Lu2 Mo4 O15 (P2₁/c), gap: G0W0; the Bethe-Salpeter equation (on r2SCAN's bands); binding energy of the lowest singlet exciton by the Bethe-Salpeter equation: 1.707 eV; height of the first bright exciton above the lowest singlet: 663 meV; separation of the lowest singlet from the first that isn't dark: 0.000 meV; height of the lowest singlet exciton above the lowest triplet: 368.0 meV